DFT results

Ni₉Se₈ (Fm3̄m); r2SCAN + spin-orbit coupling; spin contribution to the magnetization 0.16 T
AlBa₂ScTe₅ (Cmc2₁); r2SCAN+rVV10; electron effective mass along the a axis 0.28 m0; electron m* (∥ c) 0.80 m0; conduction-band effective mass along b 1.8 m0
Ga₄Ir₅Sr₂ (Fmmm); r²SCAN; average Sr Bader charge 1.44 e; average Ir Bader charge -0.96 e; average Ga Bader charge 0.48 e
B₂Na₂O₆Sn (R3̄); r²SCAN; K/μ 1.87; speed of longitudinal sound waves 6.39 km s⁻¹; S-wave velocity VS 3.57 km s⁻¹; Debye-averaged speed of sound 3.97 km s⁻¹; TD 536 K; amorphous limit of the lattice thermal conductivity 1.5 W m-1 K-1
Ag2InAl (P4/mmm); r²SCAN; ε2^inter(3 eV) 11; ε2^inter(5 eV) 2.4
MoRh6Pt (P4/mmm); r²SCAN; molybdenum 4d density of states at the Fermi energy per eV per molybdenum atom 0.64; rhodium 4d density of states at the Fermi energy per eV per rhodium atom 0.97; platinum 5d density of states at the Fermi energy per eV per platinum atom 1.07
Ag3In (C2/m); r²SCAN; Ag 4d orbital occupancy per atom 9.8; DOS-weighted average of E − EF over occupied Ag 4d states -5.06 eV; In 5s orbital occupancy per atom 1.3; DOS-weighted average of E − EF over occupied In 5s states -6.05 eV; In 5p orbital occupancy per atom 2.6; DOS-weighted average of E − EF over occupied In 5p states -3.48 eV
Sc2InSe (R3m); r²SCAN; average Sc Bader charge 1.44 e; average In Bader charge -1.28 e; average Se Bader charge -1.60 e